Calculated properties

| Crystal | Symmetry | Case | Method | Mean outward shift of the defect site's first shell of neighbours [Å] | Largest shift of a host atom [Å] |
|---|---|---|---|---|---|
| triclinic TaW<sub>2</sub>CrN<sub>4</sub> | P1 | neutral tungsten vacancy (site 2 of 2), 32-atom cell | DFT (PBEsol) | 0.074 | 0.166 |
| trigonal NiCu<sub>2</sub>Zn<sub>3</sub> | P-3m1 | neutral zinc vacancy (next to 5 Cu and 3 Ni), 36-atom cell | r2SCAN meta-GGA | -0.151 | 0.204 |